detailed balance with unit sticking on r²SCAN+rVV10//rev-vdW-DF2 run on AlI on Al-terminated D0₂₃-ZrAl3(110) (remark: the same calculation in rev-vdW-DF2 missed its lab check on binding energies) finished: log10 of the desorption rate constant in s⁻¹ (200 °C) = -9.6, log10 of the desorption rate constant in s⁻¹ (300 °C) = -5.1, log10 of the desorption rate constant in s⁻¹ (400 °C) = -2.0
detailed balance with unit sticking on optB88-vdW//rev-vdW-DF2 run on adsorbed CO on Al-terminated Ni2Al3(10-11) (remark: the same calculation in rev-vdW-DF2 missed its lab check on binding energies) finished: log10 of the desorption rate constant in s⁻¹ (200 °C) = 1.9, log10 of the desorption rate constant in s⁻¹ (300 °C) = 4.5, log10 of the desorption rate constant in s⁻¹ (400 °C) = 6.3
detailed balance with unit sticking on r²SCAN+rVV10//rev-vdW-DF2 run on CH3C(CH2)NH2 on the (101) face of Al/Cu-terminated θ-CuAl2 (remark: the same calculation in rev-vdW-DF2 missed its lab check on binding energies) finished: log10 of the desorption rate constant in s⁻¹ (200 °C) = 4.8, log10 of the desorption rate constant in s⁻¹ (300 °C) = 6.8, log10 of the desorption rate constant in s⁻¹ (400 °C) = 8.2
detailed balance with unit sticking on rev-vdW-DF2 run on CH2CCHCCH adsorbed on Al/Cu-terminated η2-CuAl(001) (axes b < c < a) (remark: this method missed its lab check on binding energies) finished: log10 of the desorption rate constant in s⁻¹ (200 °C) = -12.5, log10 of the desorption rate constant in s⁻¹ (300 °C) = -6.9, log10 of the desorption rate constant in s⁻¹ (400 °C) = -2.9
detailed balance with unit sticking on rev-vdW-DF2 run on iPr-dad adsorbed on Al-terminated NiAl(100), iPr-dad: 1,4-diisopropyl-1,4-diazabutadiene (remark: this method missed its lab check on binding energies) finished: log10 of the desorption rate constant in s⁻¹ (200 °C) = -24.2, log10 of the desorption rate constant in s⁻¹ (300 °C) = -16.5, log10 of the desorption rate constant in s⁻¹ (400 °C) = -11.1
detailed balance with unit sticking on RPBE//rev-vdW-DF2 run on Al(CH3CH(CH2)CH3)F2 adsorbed on Al/Ru-terminated RuAl(110) (remark: the same calculation in rev-vdW-DF2 missed its lab check on binding energies) finished: log10 of the desorption rate constant in s⁻¹ (200 °C) = 11.2, log10 of the desorption rate constant in s⁻¹ (300 °C) = 12.3, log10 of the desorption rate constant in s⁻¹ (400 °C) = 13.1